Calculated properties

When an O atom (of a hydroxyl; neighbours Ga at 1.88 Å (which has 4 O), Zn at 2.09 Å (4 O), Zn at 2.12 Å (5 O); H at 0.976 Å; 0.98 Å from the defect) at interstitial H (charge +1; as a hydroxyl; nearest metals Ga at 2.3 Å, Zn at 2.6 Å, Zn at 2.7 Å, Ga at 2.9 Å and In at 3.1 Å) in amorphous InGaZnO4 of low density (5.53 g/cm³) (1 eV broadening, energy scale calibrated to ZnO's measured peak) is calculated with LAK with a full core hole on r2SCAN geometries (remark: such values missed their lab check; a learned potential made the glass), the onset energy of the oxygen K-edge NEXAFS spectrum at the 0.25 Mb level is 534.40 eV, the intensity-weighted mean energy of the O K-edge absorption (528–548 eV) is 539.25 eV and the energy of the sole O K-edge XANES peak is 537.7 eV.